First-principles data

rearranged form of amorphous Si3N4 with F and NH, one impact of a neutral 5 eV O atom, incident along the normal, aimed at a point 0.1 Å from the highest Si atom, on a line that passes 0.69 Å from F 0.6 Å above the top and 0.10 Å from Si 0.8 Å below the top, slab at 0 K, at the moment of the greatest force on the projectile by r2SCAN+rVV10 on r2SCAN geometries (remark: not checked against measurements; one trajectory, not a mean; a learned potential made the glass) -> system potential energy measured from that of the unperturbed target and the free projectile 2.00 eV
bare silicon (100) with p(2×2) dimer buckling, one impact of a neutral 50 eV Kr atom, θi = 0° from the normal, aim point 0.1 Å off the topmost Si, impact parameter b = 0.10 Å (top Si) and 1.82 Å (Si, 1.4 Å deep), T_slab = 0 K, at peak projectile force F_max by r2SCAN (remark: not checked against measurements; one trajectory, not a mean) -> system potential energy measured from that of the unperturbed target and the free projectile 11.97 eV
bare TiN(100), one impact of a neutral 50 eV Ar atom, incident along the normal, aimed at a point 0.1 Å from the highest atom, which is N, on a line that passes 0.10 Å from N at the top and 0.10 Å from Ti 2.2 Å below the top, slab at 0 K, at the moment of the greatest force on the projectile by RPBE on r2SCAN geometries (remark: not checked against measurements; one trajectory, not a mean) -> system potential energy measured from that of the unperturbed target and the free projectile 20.79 eV
Ru(0001) without adsorbates, one impact of a neutral 25 eV Ar atom, normal incidence, impact parameters 1.49 Å and 1.54 Å to two topmost Ru atoms, T = 0 K, at maximum force on the projectile by RPBE on r2SCAN geometries (remark: not checked against measurements; one trajectory, not a mean) -> system potential energy measured from that of the unperturbed target and the free projectile 17.12 eV
amorphous SiO2 with 1.4 free OH per nm², one impact of a neutral 25 eV Kr atom, incident along the normal, aimed at a point 0.1 Å from the highest Si atom, on a line that passes 1.28 Å from O at the top and 1.96 Å from H 0.1 Å above the top, slab at 0 K, at the moment of the greatest force on the projectile by r2SCAN (remark: not checked against measurements; one trajectory, not a mean; a learned potential made the glass) -> system potential energy measured from that of the unperturbed target and the free projectile 10.78 eV
clean (100) surface of Si0.5Ge0.5 with a p(2×2) arrangement of buckled dimers, one impact of a neutral 50 eV Ar atom, 75° from the surface normal, b = 1.37 Å from Ge (1.4 Å below top) and b = 1.78 Å from Si (0.9 Å below top), T_slab = 0 K, at the peak-force instant of the projectile by RPBE on r2SCAN geometries (remark: not checked against measurements; one trajectory, not a mean) -> system potential energy measured from that of the unperturbed target and the free projectile 6.01 eV
chlorinated m-HfO2(-111) with 2.3 terminal Cl and 6.9 bridging Cl per nm², one impact of a neutral 15 eV Ar atom, incident along the normal, aimed at a point 0.1 Å from the highest Hf atom, on a line that passes 0.10 Å from Hf at the top and 1.27 Å from O 1.5 Å below the top, slab at 0 K, at the moment of the greatest force on the projectile by r2SCAN+rVV10 on r2SCAN geometries (remark: not checked against measurements; one trajectory, not a mean) -> system potential energy measured from that of the unperturbed target and the free projectile 10.15 eV
Al(100) without adsorbates, one impact of a neutral 25 eV Ar atom, normal incidence, impact parameters 1.06 Å and 1.96 Å to two topmost Al atoms, T = 0 K, at maximum force on the projectile by r2SCAN+rVV10 on r2SCAN geometries (remark: not checked against measurements; one trajectory, not a mean) -> system potential energy measured from that of the unperturbed target and the free projectile 8.75 eV
GaN(0001), with three Cl for every four top Ga atoms, one impact of a neutral 25 eV Xe atom, incident along the normal, on a line that passes 1.42 Å from Cl 1.8 Å above the top and 0.16 Å from Ga 0.1 Å below the top, slab at 0 K, at the moment of the greatest force on the projectile by RPBE on r2SCAN geometries (remark: not checked against measurements; one trajectory, not a mean) -> system potential energy measured from that of the unperturbed target and the free projectile 12.15 eV
copper (111) after deposition of 9.1 Cl per nm² onto the bare surface, one impact of a neutral 15 eV Ar atom, normal incidence aimed 0.84 Å from Cl and 0.17 Å from Cu, these being 1.6 Å above and 0.4 Å below the top respectively, slab at 0 K, at F_max on the projectile by RPBE on r2SCAN geometries (remark: not checked against measurements; one trajectory, not a mean) -> system potential energy measured from that of the unperturbed target and the free projectile 6.76 eV
monolayer of MoS2, one impact of a neutral 5 eV F atom, incident along the normal, aimed at a point 0.1 Å from the highest Mo atom, on a line that passes 1.77 Å from S at the top and 1.80 Å from S at the top, slab at 0 K, at the moment of the greatest force on the projectile by r2SCAN (remark: not checked against measurements; one trajectory, not a mean) -> system potential energy measured from that of the unperturbed target and the free projectile 2.95 eV
MgO(100) surface without adsorbates, one impact of a neutral 15 eV Ar atom, incident along the normal, aimed at a point 0.1 Å from the middle of the widest gap between the top atoms, on a line that passes 1.40 Å from O at the top and 1.45 Å from Mg at the top, slab at 0 K, at the moment of the greatest force on the projectile by r2SCAN (remark: not checked against measurements; one trajectory, not a mean) -> system potential energy measured from that of the unperturbed target and the free projectile 8.15 eV
WS2 in the monolayer limit, one impact of a neutral 15 eV Ar atom, θi = 0°, aim point 0.1 Å off the centre of the largest gap between the top atoms, impact parameters 1.73 Å and 1.87 Å to two S atoms at the top, T = 0 K, at the instant of maximum force on the projectile by HSE06 on r2SCAN geometries (remark: not checked against measurements; one trajectory, not a mean) -> system potential energy measured from that of the unperturbed target and the free projectile 8.49 eV
bare Ge(100), with buckled dimers (p(2×2)), one impact of a neutral 25 eV Ar atom, incident along the normal, on a line that passes 1.00 Å from Ge 1.6 Å below the top and 1.57 Å from Ge 3.0 Å below the top, slab at 0 K, at the moment of the greatest force on the projectile by r2SCAN+rVV10 on r2SCAN geometries (remark: not checked against measurements; one trajectory, not a mean) -> system potential energy measured from that of the unperturbed target and the free projectile 11.00 eV
unterminated amorphous Al2O3, one impact of a neutral 50 eV Ar atom, incident along the normal, aimed at a point 0.1 Å from the highest Al atom, on a line that passes 0.10 Å from Al 0.5 Å below the top and 1.69 Å from O at the top, slab at 0 K, at the moment of the greatest force on the projectile by PBEsol on r2SCAN geometries (remark: not checked against measurements; one trajectory, not a mean; a learned potential made the glass) -> system potential energy measured from that of the unperturbed target and the free projectile 23.74 eV
freestanding monolayer h-BN, one impact of a neutral 5 eV F atom, incident along the normal, aimed at a point 0.1 Å from the highest B atom, on a line that passes 0.10 Å from B at the top and 1.38 Å from N at the top, slab at 0 K, at the moment of the greatest force on the projectile by HSE06 on r2SCAN geometries (remark: not checked against measurements; one trajectory, not a mean) -> system potential energy measured from that of the unperturbed target and the free projectile 3.61 eV
Mo(110) without adsorbates, one impact of a neutral 25 eV Ar atom, θi = 0° from the normal, aim point 0.1 Å off the topmost Mo, impact parameter b = 0.10 Å (top Mo) and 1.47 Å (Mo, 2.1 Å deep), T_slab = 0 K, at peak projectile force F_max by PBEsol on r2SCAN geometries (remark: not checked against measurements; one trajectory, not a mean) -> system potential energy measured from that of the unperturbed target and the free projectile 17.81 eV
WSe2 in the monolayer limit, one impact of a neutral 25 eV Ar atom, incidence along the surface normal, lateral distance 0.51 Å to an Se at the top and 1.48 Å to a W 1.7 Å below the top, slab temperature 0 K, at peak projectile force by r2SCAN+rVV10 on r2SCAN geometries (remark: not checked against measurements; one trajectory, not a mean) -> system potential energy measured from that of the unperturbed target and the free projectile 15.68 eV